DFT results

DFT (r2SCAN) gives Ta2Cs2Se3S3 [P3m1, #156] ((1,1) superlattice) a direction-averaged hole mass m_h (harmonic mean) of 0.938 m_e.

DFT (r2SCAN) predicts that Sn2Cs2IBr4Cl [P4/mmm, #123] ((2,2) superlattice) has a direction-averaged hole mass m_h (harmonic mean) of 0.079 m_e.

DFT (LDA) predicts that ordered GeS0.25Se0.75 [Pm, #6] has a direction-averaged hole mass m_h (harmonic mean) of 0.544 m_e.

DFT (PBE) gives LuYO3 [P-3m1, #164] ((4,4) superlattice) a direction-averaged hole mass m_h (harmonic mean) of 1.176 m_e.

DFT (r2SCAN) gives ZrSnSe2S2 [P3m1] (4 + 4 superlattice) (remark: doubtful) a direction-averaged hole mass m_h (harmonic mean) of 0.293 m_e.

PBE+D3 gives GaAlAsP [Pmm2, #25] ((4,4) superlattice) a direction-averaged hole mass m_h (harmonic mean) of 0.242 m_e.

DFT (PBEsol) predicts that SiGeO4 [F-43m] (1 + 1 superlattice) (remark: doubtful) has a direction-averaged hole mass m_h (harmonic mean) of 1.695 m_e.

DFT (r2SCAN) gives GaInSeS [P21, #4] ((2,2) superlattice) a direction-averaged hole mass m_h (harmonic mean) of 0.443 m_e.

DFT (PBEsol) predicts that InGaAl2O6 [Cm] (1 + 1 superlattice) has a direction-averaged hole mass m_h (harmonic mean) of 3.220 m_e.

DFT (r2SCAN) gives ordered Cd0.5Zn0.5S [P-4m2, #115] a direction-averaged hole mass m_h (harmonic mean) of 0.376 m_e.

mBJ gives LaAl2SbO6 [P4/mmm, #123] ((1,1) superlattice) (remark: doubtful) a direction-averaged hole mass m_h (harmonic mean) of 0.858 m_e.

DFT (PBE) predicts that ordered Cs0.5Rb0.5O [Pmmn, #59] ((1,1) superlattice) has a direction-averaged hole mass m_h (harmonic mean) of 2.793 m_e.

DFT (r2SCAN) gives chalcopyrite magnesium germanium arsenide a direction-averaged hole mass m_h (harmonic mean) of 0.191 m_e.

SCAN gives tantalum mononitride [I41md, #109] a direction-averaged hole mass m_h (harmonic mean) of 0.179 m_e.

DFT (r2SCAN) predicts that CdMgSi2P4 [I-4, #82] has a direction-averaged hole mass m_h (harmonic mean) of 0.357 m_e.

GLLB-SC gives Zn4TeSeS2 [Pm, #6] ((2,2) superlattice) a direction-averaged hole mass m_h (harmonic mean) of 0.382 m_e.